PbSn<sub>5</sub>S<sub>2</sub>Se<sub>2</sub>Te<sub>2</sub> [Amm2, no. 38] by Hartree-Fock (remark: doubtful: it includes the strain energy of another functional's geometry) -> formation energy referenced to the I4mm phases of Pb<sub>3</sub>SSeTe and Sn<sub>3</sub>SSeTe 5.481 meV atom⁻¹